At the r²SCAN+rVV10 level, Fe3SnSe2 (P63/mmc) (on the lattice of Fe3SnTe2) shows a magnetization M of 1.3 μB/atom.
According to r2SCAN meta-GGA, Mn<sub>3</sub>Pb (#194) (P = 2 GPa) has a magnetization M of 2.9 μB/atom.